substrate-free alpha-Al2O3 film (R-3c corundum) with (01-12) orientation and 7 layers of cations, indices defined for lattice constants 4.8, 4.8, 13.0 Å, nothing adsorbed; r2SCAN+rVV10 (remark: not checked against measurements); in-plane surface stress τ in the direction of the 4.75 Å cell vector (positive in tension): -1.24 N/m; τ_⊥ (surface stress normal to the 4.75 Å cell edge, tension positive): 0.86 N/m; magnitude of the surface shear stress along the 4.75 Å cell edge: 0.58 N/m